Simulation summary

- KNaNiF4 (Fmm2), +1% biaxial strain in the (110) plane: DFT (PBE) maximum local spin moment 1.586 μB, total energy per atom referenced to zero strain 0.412 meV per atom, average in-plane stress (σ$_{xx}$ + σ$_{yy}$)/2 (tensile > 0) 0.755 GPa
- CdFeF$_4$ (I4/mcm, #140): r2SCAN meta-GGA maximum local spin moment 3.710 μB
- Y$_2$Mn$_{12}$P$_7$ (P-6, #174): DFT (PBE) maximum local spin moment 2.550 μB
- HgBa$_2$FeO$_4$ (P4/mmm, #123): RPBE maximum local spin moment 2.779 μB
- Mn$_2$FePd$_9$ (P4/mmm, #123): r2SCAN+rVV10 maximum local spin moment 4.150 μB
- Mn$_2$Ni$_3$Au$_3$ (P-4m2, #115): LDA (VWN) maximum local spin moment 3.698 μB
- Ag$_2$Mn$_2$Si$_2$O$_7$ (Ama2, #40): r2SCAN meta-GGA maximum local spin moment 4.490 μB
- Ba$_2$SrMn$_5$ (Ama2, #40): DFT (PBE) maximum local spin moment 3.110 μB